{"formula": "trigonal V5Mo", "sg": "P-3m1, No. 164", "xc": "DFT (r2SCAN)", "CIELAB lightness": 79, "colour parameter a*": 0.00, "CIELAB b*": 1, "CIE 1976 a,b chroma": 1}
{"formula": "orthorhombic Ag2AuGa", "sg": "Pnma, No. 62", "xc": "DFT (r2SCAN)", "CIELAB lightness": 87, "colour parameter a*": 0.00, "CIELAB b*": 0.00, "CIE 1976 a,b chroma": 1}
{"formula": "tetragonal Ba2MgZn", "sg": "P4/mmm, No. 123", "xc": "DFT (r2SCAN)", "CIELAB lightness": 82, "colour parameter a*": -10, "CIELAB b*": 5, "CIE 1976 a,b chroma": 11}
{"formula": "tetragonal La2Ir3GaAl4", "sg": "P-4m2, No. 115", "xc": "DFT (r2SCAN)", "CIELAB lightness": 77, "colour parameter a*": 3, "CIELAB b*": -4, "CIE 1976 a,b chroma": 5}
{"formula": "Ca2Co5B4", "sg": "Fmmm", "xc": "DFT (r2SCAN)", "CIELAB lightness": 75, "colour parameter a*": -2, "CIELAB b*": 6, "CIE 1976 a,b chroma": 7}
{"formula": "Fe4Co", "sg": "I4/mmm", "xc": "DFT (r2SCAN)", "CIELAB lightness": 78, "colour parameter a*": 1, "CIELAB b*": 2, "CIE 1976 a,b chroma": 2}
{"formula": "YZr4S8", "sg": "R-3m", "xc": "DFT (r2SCAN)", "CIELAB lightness": 57, "colour parameter a*": -6, "CIELAB b*": -17, "CIE 1976 a,b chroma": 18}
{"formula": "tetragonal Na2PdH2", "sg": "I4/mmm, No. 139", "xc": "DFT (r2SCAN)", "CIELAB lightness": 73, "colour parameter a*": 0.00, "CIELAB b*": 6, "CIE 1976 a,b chroma": 6}
{"formula": "hexagonal Ca3CuIn3Ge2", "sg": "P-62m, No. 189", "xc": "DFT (r2SCAN)", "CIELAB lightness": 82, "colour parameter a*": -1, "CIELAB b*": 6, "CIE 1976 a,b chroma": 6}
{"formula": "monoclinic BaPt2Sn2", "sg": "P21/m, No. 11", "xc": "DFT (r2SCAN)", "CIELAB lightness": 83, "colour parameter a*": -3, "CIELAB b*": 17, "CIE 1976 a,b chroma": 17}
{"formula": "monoclinic PdIrTe4", "sg": "P2/m, No. 10", "xc": "r2SCAN+rVV10", "CIELAB lightness": 81, "colour parameter a*": -2, "CIELAB b*": 5, "CIE 1976 a,b chroma": 6}
{"formula": "orthorhombic SrBeAs2", "sg": "Fmm2, No. 42", "xc": "DFT (r2SCAN)", "CIELAB lightness": 66, "colour parameter a*": -3, "CIELAB b*": 6, "CIE 1976 a,b chroma": 7}